{"formula": "PtNi3(11-20) surface", "sg": "R-3m", "case": "slab thickness = 3.9 Å", "xc": "BEEF-vdW", "work function [eV]": 4.98}
{"formula": "CoPtNi3", "sg": "R3m", "case": "(11-20) surface, 6.4 Å film", "xc": "DFT (PBEsol)", "work function [eV]": 4.80}